Ba3FeMo2O12 in C2/c, no. 15, element: O | r2SCAN+U | O vacancy formation energy E_vac at the surface 0.50 eV
Zn2NiFe3O8 in C2/m, element: O | r2SCAN+U | O vacancy formation energy E_vac at the surface 0.50 eV
NiIn3V4O16 in P-1, no. 2, element: O | r2SCAN+U | O vacancy formation energy E_vac at the surface -0.92 eV
NiFe2Si2O8 in P2_1/c, no. 14, element: O, u: Fe 3.5 | r2SCAN+U with 3.5 eV on Fe | O vacancy formation energy E_vac at the surface 2.65 eV